Calculated properties

With PBEsol, we obtain for CsSrH3 (space group #221) (uniaxial [001] strain of +1%) a ΔE vs. the undeformed cell of 0.258 meV/atom and a stress along the uniaxial loading direction (positive for tension) of 0.448 GPa.

With SCAN, we obtain for Pb4S3Te (space group #65) a calculated Eg^dir of 0.449 eV.

With MGGAC, we obtain for Nb2MoO8 (space group #35) (biaxial ε∥ = +2%, (001) plane) a directionally averaged hole effective mass (harmonic mean) of 2.465 m_e.

With PBEsol, we obtain for CaMoF6 (space group R-3m) a formation energy per atom of -2.88 eV atom⁻¹.

Calculations on Pd3Ag2 (space group P4/mmm) (-1% biaxial strain in the (001) plane) with r2SCAN yield a length of lattice vector a of 2.767 Å, a c of 20.47 Å, a crystal density of 11.33 g/cm3, a mean distance to the closest neighbouring atom of 2.767 Å, a d_min(Pd–first shell) of 2.767 Å and a distance from palladium to the furthest atom in its first coordination sphere of 2.847 Å.

Calculations on SrLa2SnO6 (space group #146) (ε_biax = +2% in the (0001) plane, all other strains zero) with HSE06 yield a calculated Eg^dir of 5.093 eV, a ΔE vs. the undeformed cell of 11.71 meV/atom and a mean in-plane normal stress in the tension-positive convention of 5.994 GPa.

Calculations on Au3InBi (space group #156) (biaxial ε∥ = +3%, (0001) plane) with WC yield a density of states within about 0.2 eV of the Fermi energy of 0.350 states/eV per atom and a mean in-plane normal stress in the tension-positive convention of 3.497 GPa.

With r2SCAN, we obtain for CoPt7 (space group #225) (biaxial ε∥ = +2%, (001) plane) a spin polarisation of the electronic states near the Fermi level of -16.75 %, a largest local magnetic moment (spin contribution) of 2.376 Bohr magnetons, a mL (most magnetic element) of 0.051 Bohr magnetons, a ΔE vs. the undeformed cell of 10.05 meV/atom and a mean in-plane normal stress in the tension-positive convention of 5.150 GPa.

Calculations on ZnSnCl6 (space group #148) with HSE06 yield a volume of 23.6 A^3/atom.

Calculations on Pt4Al (space group #87) with EAM (force field) yield a volume of 15.0 A^3/atom.

Calculations on Sn4HfZr3S12 (space group #6) with PBEsol yield a formation energy per atom of -1.16 eV atom⁻¹.

With N12, we obtain for MnHg3Se4 (space group #215) a formation energy per atom of -0.15 eV atom⁻¹.

Calculations on Y2FeC (space group #71) (FM spin arrangement) with LDA yield a net magnetic moment μ of 0.12 μ_B/atom.

With PBEsol, we obtain for Cu2STe (space group #122) a formation energy per atom of -0.12 eV atom⁻¹.

Calculations on Pt5Au (space group #123) with MS-B86bl yield a calculated energy band gap of 0.00 eV.

Calculations on FeAg12In3 (space group #123) with HSE06 yield a calculated energy band gap of 0.00 eV.